Compound & Space group & System & Theory & Result & measured \\
\hline
Bi2Mg4O9 & P-3c1, no. 165 & - & a calculation of effective masses (r2SCAN on HSE06's structure, without spin-orbit coupling) & ⟨mh*⟩ 4.38 mₑ; effective hole mass mh* along the direction of smallest mass 2.52 mₑ; largest principal effective mass of holes 6.94 mₑ; m*_DOS,h 9.64 mₑ; splitting between the top two valence bands at the VBM 0.21 eV; closest approach in energy of the top valence band to the next lower band around the VBM 0.00 eV & - \\
ordered CuBTe1.5Se0.5 & C2, no. 5 & - & HSE06 hybrid DFT & calculated E_gap 1.84 eV & - \\
BaGa2I6 & R3 & - & HSE06+D3 & magnetic moment per atom 0.00 μ_B/atom & - \\
Ba7PbW16O48 & C2/m, no. 12 & - & r2SCAN+U & rigidity modulus 33 GPa; Young modulus 88 GPa & - \\
tephroite (Mn2SiO4) & - & - & HSE06 hybrid DFT & ΔEf -2.40 eV per atom & formation enthalpy = -413.3 kcal/mol, or -2.56 eV/atom (tephroite, 298 K) \\
Zr6MnTe2 & P-62m, no. 189 & - & r2SCAN meta-GGA & rigidity modulus 53 GPa; Young modulus 136 GPa & - \\
stannite Cu2CdSiTe4 & - & - & r2SCAN+rVV10 & K0 57 GPa & - \\
Ti3C2Sb & P63/mmc, no. 194 & - & r2SCAN meta-GGA & ΔEf -0.85 eV per atom & - \\
LaAu2In4 & Pnma, no. 62 & - & r2SCAN meta-GGA & K0 77 GPa & - \\
Ca7ZnMo8O32 & P1, no. 1 & - & r2SCAN meta-GGA & ΔEf -2.64 eV per atom & - \\
Ba3Hf2O7 & I4/mmm & (001) surface & the study of adsorption in HSE06+D4 (starting from r2SCAN's structures) & E_ads of H2O (HSE06+D4) -0.97 eV; E_ads of NH3 (HSE06+D4) -0.67 eV; ΔEad(H2O) − ΔEad(NH3) from D4-corrected HSE06 -0.30 eV & - \\
SrTb2Se4 & Pnma, no. 62 & (101) slab & r2SCAN meta-GGA & surface energy per unit area 0.65 J m⁻² & - \\